First-principles data

## diamond (C), V$_\text{C}$–O$_\text{C}$ center, total magnetic moment 0 μB for q = +2 and 1 μB for q = +1
DD-r2SCAN results
remark: may be a broken-symmetry spin state; such values missed their lab check
0 K emission peak width (FWHM) for capture of a CBM electron by the +2 charge state: 0.25 eV

## monoclinic HfO2 (P21/c), N on O's site next to a vacancy of O, on the O site with 4 Hf neighbours at a mean 2.20 Å and the O site with 4 Hf neighbours at a mean 2.20 Å, net spin 1 μB at charge 0 and 0 μB at charge -1, in a metastable form at charge 0
DD-r2SCAN results
remark: the host also self-traps holes; such values missed their lab check
emission linewidth at 0 K for hole capture by the -1 charge state: 0.49 eV